Simulation summary

CaScZn4 in F-43m, no. 216, Ag_Zn center, 1 of 16 replaced
functional: r2SCAN
density of states N(E) averaged over approximately EF ± 0.4 eV: 0.501 states/eV per atom